DFT results

crystal & symmetry & case & method & result \\
\hline
Ba₂BiTaO₆ & R-3 & (10-10) biaxial strain, ε = +1.5% & PBEsol & energy relative to the unstrained cell 1.288 meV/atom; mean in-plane stress, positive in tension 1.946 GPa \\
Al₃As₂Sb & Imm2 & under +2.25% shear between [100] and [001] & PET-MAD-S 1.6 (machine-learned potential) & energy relative to the unstrained cell 2.028 meV/atom; shear stress 1.098 GPa \\
Ga₂Al₂SbAs₃ & Fmm2 & under +3.6% shear between [001] and [010] & GFN1-xTB (tight binding) & energy relative to the unstrained cell 2.972 meV/atom; shear stress 1.163 GPa \\
TaPO₅ & C2/c & -3.6% (100) biaxial strain, out-of-plane dimension fixed & CHGNet 0.3.0 (machine-learned potential) & energy relative to the unstrained cell 20.33 meV/atom; mean in-plane stress, positive in tension -6.839 GPa \\